Simulation summary

Formula; Symmetry; System; Functional; Remark; Mean Fermi velocity [×10⁵ m/s]
Ni3Sn-type lanthanum trialuminide; -; structure optimized with r2SCAN; HSE; -; 6.74
LuGe₂; Cmcm; relaxed using the r2SCAN functional, c the shortest axis and b the longest; LAK; -; 9.01
ScAuGe; P63mc; r2SCAN structure; LAK; -; 4.38
LaNi₂In; Pmma; relaxed using the r2SCAN functional, b the shortest axis and c the longest; r²SCAN; -; 4.62
Lu2Ni2In; Cmmm; r2SCAN structure, axes c < a < b; r²SCAN with spin–orbit coupling; -; 5.94
beta-MoNi₄; -; structure optimized with r2SCAN; HSE; -; 3.74
LaPdSb; P63/mmc; r2SCAN structure; r²SCAN; "without dispersion, so weakly bound layers or chains may lie too far apart; its Fermi surface is small, so slight doping could change this greatly"; 3.85
Ba3Ge2N2; P21/m; r2SCAN structure, axes b < a < c; r²SCAN with spin–orbit coupling; without dispersion, so weakly bound layers or chains may lie too far apart; 4.43